Calculated properties

1. aqueous-phase scission of the germanium–silicon bond in GeH(GeH3)(SiH3)-SiH3 (a molecular model for SiGe) by the F⁻ ion, direct reaction in 1 M etchant without forming an adduct, 3 extra explicit solvent waters: LC-ωPBE-D3(BJ)/SMD//B3LYP-D4 (remark: this method missed its lab check) Gibbs free energy of the reactant complex relative to the separated reactants at 25 °C 34.9 kJ/mol, Gibbs energy of the first intermediate relative to the separated reactants (with the bond broken and a new group on the center, 25 °C) 187.8 kJ/mol, G_rel of intermediate 2 after bond scission and attachment of a new group to the center (25 °C, reference: separated reactants) 190.4 kJ/mol, free energy of the H-transfer transition state TS3 relative to the isolated reactants at 25 °C 191.7 kJ/mol, free energy of the product complex with respect to the isolated reactants at 25 °C 71.9 kJ/mol
2. water attack on cluster-modeled SiO2 (SiF3-OSiF3) with Si-O bond rupture in aqueous solution, associative mechanism, in pure water, 3 extra water molecules treated explicitly: LC-ωPBE-D3(BJ)/SMD//B3LYP-D4 (remark: this method missed its lab check) Gibbs free energy of the reactant complex relative to the separated reactants at 25 °C 21.0 kJ/mol, activation free energy from the separated reactants to the first transition state (Si–O bond formation) at 25 °C 23.9 kJ/mol, ΔG of the first intermediate (adduct) vs. separated reactants at 25 °C -10.8 kJ/mol, ΔG(separated reactants → adduct Int2) at 25 °C -11.2 kJ/mol, TS3 free energy vs. free reactants (H transfer with Si-O bond rupture, 25 °C) 15.1 kJ/mol, free energy of the product complex with respect to the isolated reactants at 25 °C -3.1 kJ/mol